Simulation summary

According to PW6B95-D3(BJ)//ωB97X-D3(BJ), the gas-phase silylation MoH2(EtCp)2 + SiH4 → MoH2(EtCp)(SiH3) + EtCpH (EtCpH: 1-ethylcyclopentadiene) (remark: not checked against measurements; an atom bridges the metal and another atom in the product) has a molar reaction enthalpy Δ_rH at T = 298 K of 267.0 kJ mol⁻¹.
At the harmonic transition-state theory on RPBE//rev-vdW-DF2 level, adsorbed Ru(acac)2(CO)2 → adsorbed Ru(acac)(CO)2 + adsorbed acac on Ru(0001) pre-covered by H at 5.0 nm⁻² (1.59 nm² cell, acac: acetylacetonate) (remark: the search may have missed a lower arrangement of the layer; DFT didn't follow the whole path; may be too fast, as any rise to the separated fragments isn't counted) shows a log10(reaction probability per collision from the gas) at 300 °C, site blocking by the layer ignored of -21.0.
At the hybrid DFT (HSE06) level, interstitial H in amorphous SnO2 (156-atom sample no. 1, Fermi level at the conduction band minimum, against ½H2) (remark: a learned potential made the glass; the activation energy is too high, to judge by measurements on In-Ga-Zn oxides) shows a combined formation (lowest) and long-range migration energy, E_f + E_b, in the +1 charge state of -0.46 eV.
At the rev-vdW-DF2//r2SCAN+rVV10 level, the reaction F* + H* → HF (ligand's removal by adsorbed hydrogen; following HF → F* + H*) on bare Ta(110) (1.23 nm² cell) (remark: not checked against measurements) shows an overall reaction energy, products separated of 2.86 eV, a ΔE(ads. products), pre-desorption reaction energy of 2.56 eV and a desorption energy E_des (gaseous product) of 0.30 eV.
At the r2SCAN+rVV10//rev-vdW-DF2 level, SiH2I adsorbed on Br-precovered (6.5 nm⁻²) Si-terminated NbSi2(10-12) (1.53 nm² cell) (remark: the same calculation in rev-vdW-DF2 missed its lab check on clean surfaces; the surface itself rearranges; the layer rearranges into a higher form than its reference, and a lower one may exist) shows an E_f [SiH4(g)/HI(g)/H2(g) reference] of -0.56 eV.
At the HSE06-D3(BJ) on r2SCAN+rVV10 geometries level, a bilayer of GaSe-type GaInTe2 (Te-Ga-In-Te from the bottom) sliding from AbbA BaaB to AbbA CbbC stacking (sites lettered from the bottom, anions in capitals) (remark: not checked against measurements) shows an electrostatic potential step change (top − bottom, in vacuum) of -14.3 mV and a switchable vertical polarization in 2D (half the absolute difference in areal dipole density between the two states) of 0.063 pC/m.
At the r2SCAN+rVV10 level, a surface O atom (bonded to H and 2 Hf, and to Zr of the adsorbate; level with the adsorbate-free surface's top heavy atom) beside the adsorbed product of the step O-H* + ZrCp(NMe2)3 → O-Zr(C5H5)(NMe2)2* + HNMe2 on hydroxylated monoclinic HfO2(001), with 7.6 bridging OH per nm² (coverage 0.95 per nm²) (remark: the product may have lower forms) shows an internuclear distance of the oxygen-hydrogen bond of 0.96 angstrom, a min. O-Hf bond distance of 2.18 angstrom, an O-Hf bond length (max) of 2.23 angstrom and a surface–adsorbate O–Zr bond length of 2.20 angstrom.
At the DD-PBE0 on HSE06 geometries level, the hydrogen interstitial paired with hafnium-site tungsten (H_i–W_Hf) in ordered Hf0.5Zr0.5O2 in Pc, no. 7 (polar orthorhombic phase, Hf and Zr in alternate (001) planes, charge 0, spin 1/2, about C1 symmetry, nucleus: O with 1 H at 2.08 Å, 1 W at 2.12 Å, 2 Zr at 2.14 to 2.32 Å and 1 Hf at 2.15 Å, 2.12 Å from the atom with the most spin) shows an isotropic ¹⁷O hyperfine constant A_iso of 3.15 MHz, an anisotropic ¹⁷O hyperfine coupling constant b (A∥ = a + 2b) of -3.81 MHz, a ¹⁷O quadrupole coupling constant of -3.67 MHz and a Voronoi spin population of the atom of 0.022 electrons.
According to HSE06 (partly with r2SCAN force constants) + T-matrix and Boltzmann transport, gallium-site bismuth (Bi_Ga) in monoclinic Ga2O3 (octahedral Ga site, neutral, 1e20 defects/cm³) (remark: the same calculation in r2SCAN missed its lab check) has an average inverse relaxation time for phonon-defect scattering at 1.5 THz (force-constant change ΔK only) of 4.5 ns⁻¹, an average inverse relaxation time for phonon-defect scattering at 2 THz (force-constant change ΔK only) of 64 ns⁻¹, an average inverse relaxation time for phonon-defect scattering at 3 THz (force-constant change ΔK only) of 64 ns⁻¹, an average inverse relaxation time for phonon-defect scattering at 4 THz (force-constant change ΔK only) of 91 ns⁻¹ and an average inverse relaxation time for phonon-defect scattering at 6 THz (force-constant change ΔK only) of 69 ns⁻¹.
According to ωB97M-V//ωB97X-D3(BJ), the gas-phase dissociation WCl5(NHtBu)⁻ → WCl5 + NHtBu⁻ (remark: not checked against measurements; far from the other functionals) has an E_diss at 0 K of 5.24 eV.
According to r2SCAN+rVV10, the tetragonal (P42/nmc) phase of Hf0.25Zr0.75O2 doped with Ba on 3.12% of cation sites, with 1.56% of the O sites vacant for charge compensation (stress-free, one quasi-random Zr24Hf7BaO63 cell) has an effective coordination number (ECN) of O of 3.3 and an average length of bonds to O of 2.151 angstrom.
According to HISS, the nitrogen vacancy paired with silicon-site carbon (V_N–C_Si) in beta-Si3N4 in P6_3/m, no. 176 (on the N site with 3 Si neighbours at a mean 1.73 Å, net spin 1 μB at charge 0 and 0 μB at charge -1, in a metastable form at charge -1) (remark: such values missed their lab check) has a relaxation energy in charge state 0, from the equilibrium geometry of charge state -1 of 1.51 eV, a S (q = 0, from the q = -1 geometry) of 26, an effective mode energy in charge state 0, one-dimensional 0/-1 configuration coordinate of 52 meV, a relaxation energy in charge state -1, from the equilibrium geometry of charge state 0 of 1.27 eV, a S (q = -1, from the q = 0 geometry) of 18 and an effective mode energy in charge state -1, one-dimensional 0/-1 configuration coordinate of 64 meV.
According to DFT (r2SCAN), silver diffusing by the vacancy mechanism in tetragonal Nb4N3 in I4/mmm, no. 139 (on Nb's site, paired with a vacancy of Nb) (remark: this method missed its lab check) has an activation energy of diffusion at a fixed vacancy concentration of 3.33 eV.
According to rev-vdW-DF2, the dissociation of adsorbed RhCl(CO)2 to adsorbed RhCl(CO) and CO on the Rh(211) surface with CH3 preadsorbed at a coverage of 7.5 nm⁻² (1.07 nm² cell) (remark: the layer rearranges into a higher form than its reference, and a lower one may exist) has a Rh–C distance in the transition state, breaking bond of 2.52 angstrom, a ν‡ (magnitude of the imaginary frequency, fixed slab) of 246 cm-1, a net charge on the adsorbate at the saddle point (Bader partitioning) of -0.83 e and a ZPE correction to the forward barrier of -0.05 eV.
According to DFT (r2SCAN), silver impurity atoms dissolved in orthorhombic TiSi in Pnma, no. 62 (rich limits set by the pure elements or spontaneous vacancies, ignoring other compounds) (remark: this method missed its lab check; this route is in doubt) has an equilibrium activation energy Q for diffusion via Si vacancies in the Ti-rich limit, measured from its lowest-energy site of 4.22 eV and an equilibrium activation energy Q for diffusion via Si vacancies in the Si-rich limit, measured from its lowest-energy site of 6.42 eV.
According to LAK on r2SCAN geometries, an O atom (bonded to 1 In, 2 Ga and 1 Zn at 1.95 to 2.28 Å) in amorphous In-Ga-Zn-O (In:Ga:Zn = 2:3:1) (defect-free, quenched sample 4) (remark: such values missed their lab check; a learned potential made the glass) has an electric quadrupole coupling constant C_Q of the O-17 nucleus of -1.76 MHz.
At the LAK on r2SCAN geometries level, an O atom (bonded to 3 In; 3.20 Å from the defect) at an O vacancy holding two H (charge 0; as two H on metals; the missing O was bonded to 3 In; nearest metals In at 2.0 Å, In at 2.3 Å, In at 2.5 Å, Zn at 2.9 Å and In at 3.4 Å) in amorphous ternary oxide containing indium and zinc in a mole ratio of 5 to 1 (remark: such values missed their lab check; a learned potential made the glass) shows an electric quadrupole coupling constant C_Q of the O-17 nucleus of 4.51 MHz.
At the HSE06 on r2SCAN+rVV10 geometries level, Zn,Mo co-doped antipolar orthorhombic Pbca ZrO2 with 6.25% Zn and 6.25% Mo on the cation sites (stress-free, one quasi-random Zr28Zn2Mo2O64 cell) (remark: not checked against measurements) shows an energy of the highest filled state with respect to the polar Pca2_1 phase's, with the anions as the alignment reference of -0.01 eV and a CBO with respect to the polar Pca21 phase, aligned at the anions of -0.06 eV.
At the r2SCAN with HSE06 band edges level, the nitrogen interstitial (N_i) in cubic ordered Ga0.75Al0.25P in P-43m, no. 215 (an ordered alloy) (remark: a lower state may be missing; a charge may not be stable) shows a double donor level (2+/+) above E_v of 0.04 eV and a double donor level (2+/+) below E_c of 2.25 eV.
According to hybrid DFT (HSE06), As on N's site next to Ca on Ga's site in wurtzite GaN in P63mc (in its lowest form at each charge) (remark: not checked against measurements) has a ΔE^f (q = +1, E_F = E_v, hydrostatic, ΔV/V_0 = -1.5%) of 486 meV, a ΔE^f (q = +1, E_F = E_v, hydrostatic, ΔV/V_0 = +1.5%) of -487 meV, a formation energy at -2% (001) biaxial strain relative to the unstrained crystal, charge state +1, Fermi level at the valence band maximum of 888 meV, a formation energy at -1% strain under [100] uniaxial stress relative to the unstrained crystal, charge state +1, energetically most favourable orientation, Fermi level at the valence band maximum of 64 meV and a formation energy at +1% strain under [100] uniaxial stress relative to the unstrained crystal, charge state +1, energetically most favourable orientation, Fermi level at the valence band maximum of -226 meV.
According to r2SCAN on r2SCAN+rVV10 geometries, an F atom (bonded to Ti of the surface) of reacted F2 (split into 2 × F (on Ti)) on chlorinated rutile TiO2(110), with 2.6 terminal Cl and 2.6 bridging Cl per nm² (coverage 0.87 per nm²) (remark: other products may be lower) has a Q_Bader of F (ground state) of -0.59 e, a Bader charge on core-ionised F, counting the hole's positive charge of 0.04 e and a screening electrons gained by the adsorbate with the core hole (Bader count, which overstates charge transfer) of 0.36.
According to DFT (r2SCAN), a Ga atom (bonded to 5 O; 2.49 Å from the defect) at interstitial H (charge -1; as H on metal; nearest metals Ga at 1.5 Å, Zn at 2.4 Å, Ga at 2.5 Å, Ga at 2.9 Å and Ga at 3.3 Å) in amorphous ternary oxide containing gallium and zinc in a mole ratio of 2 to 1 (remark: not checked against measurements; a learned potential made the glass; usually not the lowest form at this charge; without the cell's charged background, about 0.2 eV higher per unit of positive charge; with the core hole its sign may differ) has an initial-state Ga 1s core-level binding energy shift relative to the Ga average in the defect-free film of -0.11 eV and an initial-state Ga 1s core-level binding energy shift relative to the same atom in the defect-free structure of 0.13 eV.
According to r2SCAN+rVV10, a slab model of the orthorhombic Pca21 ZrO2 (010) surface (free-standing, 6 cation layers) (polar axis c, 2×1 cell, bare, doped with 1 Ge for Zr per 54 Å² cell, dopants in the outermost cation layer) (remark: not checked against measurements) has an average effective coordination number of Ge of 3.9, an average nearest-neighbor bond length of Ge of 1.785 angstrom, an average net Bader charge per Ge atom of 2.43 e and a mean change of the bond vectors well away from the dopants of 0.01 angstrom.
At the DFT (r2SCAN) level, Y,W co-doped antipolar orthorhombic Pbca Hf0.5Zr0.5O2 with 12.5% Y and 6.25% W on the cation sites (stress-free, one quasi-random Hf13Zr13Y4W2O64 cell) (remark: not checked against measurements) shows a smallest pseudocubic lattice constant of 5.060 angstrom, an intermediate-length cell edge in the pseudocubic setting of 5.109 angstrom and a longest cell edge in the pseudocubic setting of 5.270 angstrom.